Q: What does DFT (r2SCAN) give for MoSn2 [P6_222, no. 180]?
A: The calculated density is 8.86 g/cm³, the ΔE vs. competing phases is 61 meV per atom, the cohesive energy (E_coh) is 3.99 eV per atom and the DOS at EF is 0.40 per eV per atom.

Q: What does r2SCAN, from the optical spectrum give for D03 TaW3?
A: The plasma frequency of the conduction electrons is 7.05 eV.

Task: estimate the DFT (r2SCAN) result for Sc3SiC [Pm-3m, no. 221].
Answer: compression modulus 114 GPa

Task: estimate the DFT (r2SCAN) result for a (116) slab of MnPd6Tl [I4mm, no. 107].
Answer: surface formation energy 1.35 J/m^2